HSE06 gives wurtzite GaN doped with O (6.25% of anion sites), charge-compensated by cation vacancies (2.08% of cation sites) (Ga47N45O3 supercell, cell shape and volume relaxed to zero stress) (remark: not checked against measurements) a √(C_33^D/ρ) of 7.99 km/s.

PBE0-D3(BJ)/SMD//B3LYP-D4 with 12 explicit outer waters predicts that the aqueous equilibrium [MnF(H2O)5]⁺ + F⁻ ⇌ [MnF2(H2O)4] + H2O (remark: the same calculation in ωB97M-V/SMD missed its lab check; the method's mean absolute error on like measurements is 2.2 log units) has a binding constant expressed as log10 K at 25 °C of 0.7.